First-principles data

[MACE-MPA-0 (machine-learned potential)] SiGeN2O (P21): max. Γ phonon freq. (computed cell) = 927.1 cm⁻¹, E_mix (ref. Si2N2O and Ge2N2O, both Cmc21) = 0.819 meV per atom
[PBE] chalcopyrite AgAlS2: max. Γ phonon freq. (computed cell) = 419.5 cm⁻¹